Computed values

crystal, space group, system, theory, N(E) within ~0.4 eV of EF [states/eV per atom]
Ca5Ir3O12, P-62m, "Sn_Ir, substituted fraction x = 1/6", DFT-r2SCAN, 0.499